First-principles data

Σ99(557)[1-10] symmetric tilt CSL boundary in face-centred cubic Au | RPBE (remark: not checked against measurements; a lower structure may exist; the work of separation may be too high; may depend on the cell's size) | W_sep 0.90 J/m²
dehydrated amorphous SiO2 with strained, exposed Si sites and 1.4 free OH/nm², C atom (bonded to 3 H and C) of intact adsorbed EtCOOH, coverage 0.69 per nm² | r²SCAN on r²SCAN+rVV10 geometries (remark: one small patch, and a learned potential made the glass; the surface is metastable, as it has a lower form; at best metastable, as a reacted form is lower) | Q_Bader of C (ground state) 0.05 e | Bader charge of C with the core hole (hole charge included) -1.08 e | number of electrons gained by the adsorbate on core-hole formation from Bader analysis, which overestimates the charge transfer 0.07